We ran PBEsol on La$_4$Ag$_2$MgGa (space group R$\bar{3}$m) and found that its enthalpy of formation is -0.26 eV atom⁻¹.